{"compound": "YZr2Ru", "space_group": "Immm", "method": "r²SCAN", "yttrium electric field gradient (V_zz) [×10²¹ V/m²]": -7.36, "Y-site field-gradient asymmetry parameter": 0.67, "zirconium electric field gradient (V_zz) [×10²¹ V/m²]": 6.67, "Zr-site field-gradient asymmetry parameter": 0.74, "unsigned quadrupole coupling constant (QCC) of Zr [MHz]": 28.4, "highest ν_NQR(Zr) [MHz]": 7.83}
{"compound": "Al2Te2Se", "space_group": "Imm2", "method": "r2SCAN+rVV10", "selenium electric field gradient (V_zz) [×10²¹ V/m²]": -22.6, "Se-site field-gradient asymmetry parameter": 0.54}
{"compound": "RbPaSeS2", "space_group": "P4/mmm", "method": "r2SCAN+rVV10", "rubidium electric field gradient (V_zz) [×10²¹ V/m²]": 0.66, "Rb-site field-gradient asymmetry parameter": 0.00, "unsigned quadrupole coupling constant (QCC) of Rb [MHz]": 2.13, "highest ν_NQR(Rb) [MHz]": 1.06, "protactinium electric field gradient (V_zz) [×10²¹ V/m²]": 11.5, "Pa-site field-gradient asymmetry parameter": 0.00}
{"compound": "Na5LiCl6", "space_group": "C2/m", "method": "r²SCAN", "lithium electric field gradient (V_zz) [×10²¹ V/m²]": -0.013, "Li-site field-gradient asymmetry parameter": 0.28, "unsigned quadrupole coupling constant (QCC) of Li [MHz]": 0.012, "highest ν_NQR(Li) [MHz]": 0.006}
{"compound": "LiBiMgF6", "space_group": "P-31c", "method": "r²SCAN", "lithium electric field gradient (V_zz) [×10²¹ V/m²]": -0.022, "Li-site field-gradient asymmetry parameter": 0.00, "unsigned quadrupole coupling constant (QCC) of Li [MHz]": 0.021, "highest ν_NQR(Li) [MHz]": 0.011, "bismuth electric field gradient (V_zz) [×10²¹ V/m²]": -6.47, "Bi-site field-gradient asymmetry parameter": 0.00}
{"compound": "Ni3Sb", "space_group": "Pmmn", "method": "r²SCAN", "antimony electric field gradient (V_zz) [×10²¹ V/m²]": -1.23, "Sb-site field-gradient asymmetry parameter": 0.81, "unsigned quadrupole coupling constant (QCC) of Sb [MHz]": 16.1, "highest ν_NQR(Sb) [MHz]": 4.40}
{"compound": "Zr3NbPd12", "space_group": "P4/mmm", "method": "r²SCAN", "niobium electric field gradient (V_zz) [×10²¹ V/m²]": -0.65, "Nb-site field-gradient asymmetry parameter": 0.00, "unsigned quadrupole coupling constant (QCC) of Nb [MHz]": 5.03, "highest ν_NQR(Nb) [MHz]": 0.838}
{"compound": "Ba2CaTaO6", "space_group": "C2/m", "method": "r²SCAN", "barium electric field gradient (V_zz) [×10²¹ V/m²]": -2.51, "Ba-site field-gradient asymmetry parameter": 0.49, "unsigned quadrupole coupling constant (QCC) of Ba [MHz]": 14.4, "highest ν_NQR(Ba) [MHz]": 7.46, "calcium electric field gradient (V_zz) [×10²¹ V/m²]": -0.40, "Ca-site field-gradient asymmetry parameter": 0.45}